{"formula": "Ba2Cu3O5", "sg": "Cmmm", "xc": "PET-OMat-S (machine-learned potential)", "remark": "without LO-TO splitting", "highest-frequency Γ mode without LO–TO splitting [cm⁻¹]": 546}
{"formula": "YSiO", "sg": "No. 166", "xc": "PBEsol", "remark": "without LO-TO splitting", "highest-frequency Γ mode without LO–TO splitting [cm⁻¹]": 446}
{"formula": "HfNi4S4", "sg": "No. 121", "xc": "SevenNet-l3i5 (machine-learned potential)", "remark": "without LO-TO splitting", "highest-frequency Γ mode without LO–TO splitting [cm⁻¹]": 391}
{"formula": "Zr3NbMg2C2", "sg": "No. 156", "xc": "PBEsol", "remark": "without LO-TO splitting", "highest-frequency Γ mode without LO–TO splitting [cm⁻¹]": 604}
{"formula": "C7H3F2P", "sg": "No. 11", "xc": "rVV10", "remark": "without LO-TO splitting", "highest-frequency Γ mode without LO–TO splitting [cm⁻¹]": 3150}
{"formula": "C20H8S2", "sg": "P21/c", "case": "at 3 GPa", "xc": "PET-OMAD-S+D3(BJ) (machine-learned potential)", "remark": "doubtful: it relaxed to a cell whose proportions differ from the given one's by over 8%; without LO-TO splitting", "highest-frequency Γ mode without LO–TO splitting [cm⁻¹]": 3128}
{"formula": "Ga3Al2As2Sb3", "sg": "No. 119", "xc": "PBEsol", "remark": "without LO-TO splitting", "highest-frequency Γ mode without LO–TO splitting [cm⁻¹]": 348}
{"formula": "Au2HgSiSSe3", "sg": "No. 8", "xc": "PET-MAD-S 1.6 (machine-learned potential)", "remark": "without LO-TO splitting", "highest-frequency Γ mode without LO–TO splitting [cm⁻¹]": 492}
{"formula": "LaSnAgN", "sg": "No. 63", "xc": "SevenNet-l3i5 (machine-learned potential)", "remark": "without LO-TO splitting", "highest-frequency Γ mode without LO–TO splitting [cm⁻¹]": 340}
{"formula": "Ru2Pd8Ga", "sg": "C2/m", "xc": "PET-OMat-S (machine-learned potential)", "remark": "without LO-TO splitting", "highest-frequency Γ mode without LO–TO splitting [cm⁻¹]": 209}
{"formula": "CdZnSe2", "sg": "No. 156", "case": "(0001)-plane biaxial strain: -3.6%", "xc": "PBEsol", "remark": "without LO-TO splitting", "highest-frequency Γ mode without LO–TO splitting [cm⁻¹]": 219}
{"formula": "Nb8Fe", "sg": "No. 69", "xc": "MACE-MPA-0 (machine-learned potential)", "remark": "without LO-TO splitting", "highest-frequency Γ mode without LO–TO splitting [cm⁻¹]": 207}
{"formula": "Ga3PBi2", "sg": "P4/mmm", "xc": "HSE06", "remark": "without LO-TO splitting", "highest-frequency Γ mode without LO–TO splitting [cm⁻¹]": 178}
{"formula": "Ti4NbCu3", "sg": "No. 123", "xc": "MACE-MPA-0 (machine-learned potential)", "remark": "doubtful: it relaxed to a cell whose proportions differ from the given one's by over 8%; without LO-TO splitting", "highest-frequency Γ mode without LO–TO splitting [cm⁻¹]": 218}
{"formula": "Ta3Cr4", "sg": "No. 139", "xc": "r2SCAN", "remark": "without LO-TO splitting", "highest-frequency Γ mode without LO–TO splitting [cm⁻¹]": 348}
{"formula": "Fe4PtPd", "sg": "No. 216", "xc": "EAM (force field)", "remark": "without LO-TO splitting", "highest-frequency Γ mode without LO–TO splitting [cm⁻¹]": 483}